## the reaction Mo(CH2CHCH2)Cp(CO)2* + O* → Mo(CH2CHCH2)Cp(CO)* + CO2* on Mo(321)
r²SCAN+rVV10//rev-vdW-DF2 results
remark: the same calculation in rev-vdW-DF2 missed its lab check; the barrier may be far too high, as the path may not begin at the reactant's lowest pose; only an estimate, as no saddle converged
activation barrier with respect to the separately adsorbed reactants: 3.92 eV

## elementary step CH3C* + O* → CH2C* + OH* on Ru(10-15)
rev-vdW-DF2 results
remark: this method missed its lab check
activation barrier with respect to the separately adsorbed reactants: 1.12 eV

## elementary step CCHCH2CHCCH2CH2CO* + O* → CCHCH2CHCCHCH2CO* + OH* on Ir(111)
RPBE//rev-vdW-DF2 results
activation barrier with respect to the separately adsorbed reactants: 1.41 eV

## elementary step CH2CHCO* + O* → CHCHCO* + OH* on Rh(111)
r²SCAN+rVV10//rev-vdW-DF2 results
remark: the same calculation in rev-vdW-DF2 missed its lab check; the slab's lower magnetic state isn't used
activation barrier with respect to the separately adsorbed reactants: 1.58 eV